First-principles data

1. amorphous HfF₄, ligand transfer F* + HBr → Br* + HF, which hands Br to a top Hf atom (originally bonded to 6 F), 1.39 nm² slab cell: r2SCAN+rVV10 (remark: one site of one small amorphous model) bond length of the newly formed Br–Hf bond in the product state 2.46 angstrom